| crystal | functional | interfacial energy [J m-2] |
|---|---|---|
| Ca on AlGaN2(0001) | r2SCAN | 0.29 |
| ZrSi2 on Si(001), with segregated Ba | r2SCAN | 1.02 |
| TiCr2 on a diamond(111) substrate | r2SCAN | 2.31 |
| bismuth on a β-Ga2O3(-201) substrate | r2SCAN | 1.15 |
| vanadium on an O-terminated diamond(111) substrate | r2SCAN | -6.46 |
| VNi2 on AlN(0001) | r2SCAN | 2.61 |
| lutetium diboride on a c-BN(110) substrate | r2SCAN | 4.40 |
| dinickel silicide on a silicon(001) substrate, with segregated B | r2SCAN | 1.27 |
| aluminum on an In2AsP(001) substrate | r2SCAN | 0.49 |
| Zr2Cu on a gallium nitride (0001) substrate | r2SCAN | -1.09 |
| lanthanum monoselenide on a germanium(001) substrate | r2SCAN | 0.60 |
| Pd2Ga on a silicon(110) substrate | r2SCAN | 0.25 |
| vanadium diboride on a c-BN(110) substrate | r2SCAN | 3.46 |
| YSi on Si(111), with segregated C | r2SCAN | 0.99 |
| ZrB2 on SiGe(001) | r2SCAN | 1.90 |
| scandium monosilicide on a silicon(110) substrate, with segregated S | r2SCAN | 0.43 |